Computed values

When hexagonal Hf$_{4}$C$_{2}$AsS in P$\bar{6}$m2, hexagonal is calculated with DFT (PBEsol), the mean density of states in a window of roughly ±0.4 eV centred on E$_{F}$ is 0.352 states/eV per atom.
We ran HISS+SOC on an orthorhombic HgZn$_{2}$S$_{2}$Te(100) slab in Imm2, orthorhombic (8.0 Å slab) (remark: doubtful: this k-mesh is coarse for a metal) and found that its ionization potential (IP) is 6.28 eV.
We ran vdW-DF3-opt2 on orthorhombic YScTi$_{2}$V$_{2}$Ir$_{4}$ in C222, orthorhombic and found that its volume per atom is 18.0 Å3/atom.
We ran DFT (PBEsol) on a cubic Ba$_{2}$CaSeO$_{6}$(110) slab in Fm$\bar{3}$m, cubic (11.5 Å slab) and found that its ionization potential (IP) is 5.10 eV.
We ran optB86b-vdW on Co at the Ni position (12-fold site) in tetragonal TiNi$_{5}$Si in P4/mmm, tetragonal (site fraction 1/20) and found that its mean density of states in a window of roughly ±0.4 eV centred on E$_{F}$ is 0.243 states/eV per atom.
When a neutral S vacancy defect (site 1 of 2) in rhombohedral Y$_{8}$GeP$_{3}$S$_{4}$ in R$\bar{3}$m, rhombohedral (supercell size: 32 atoms, reference: pure elements) is calculated with DFT (PBEsol), the formation energy is 4.61 eV.
We ran DFT (r2SCAN) on a neutral Ag antisite on the Se site in cubic Ag$_{3}$AsSe$_{4}$ in P$\bar{4}$3m, cubic (simulation box of 32 atoms) and found that its mean density of states in a window of roughly ±0.4 eV centred on E$_{F}$ is 0.301 states/eV per atom.
We ran hybrid DFT (HSE06) on an orthorhombic RhPtPd$_{2}$Ga$_{2}$(110) slab in Pmc2$_{1}$, orthorhombic (10.8 Å slab) and found that its mean density of states in a window of roughly ±0.2 eV centred on E$_{F}$ is 0.363 states/eV per atom.